a-Hf2Si2O5N2, one H2 molecule, guest in the most stable position of one cell, its centre 2.58 Å from the nearest atom of the empty glass, nearest guest–host pair H–O at 2.39 Å by r2SCAN on r2SCAN+rVV10 geometries (remark: not checked against measurements; a learned potential made the glass) -> energy of solution from the gas phase (negative if energetically favourable) 0.11 eV
AlN(10-10) slab with a single H adsorbed on every top-layer N and a single NH2 on every top-layer Al, band of the bend of NH bonded to three Al (the highest in wavenumber of 4 such; one mode per cell) at the reacting site before the step N-H* + N-Hf(NH2)3* → (N)2Hf(NH2)2* + NH3 (earlier: HfCl4 binds at N-H and loses Cl as HCl, then NH3 replaces the grafted group's Cl with NH2, releasing HCl (three times)), lateral cell size 0.9 nm² by r2SCAN+rVV10 -> harmonic vibrational wavenumber ν̃ 1064 1/cm, harmonic wavenumber after deuteration (H → D) 810 1/cm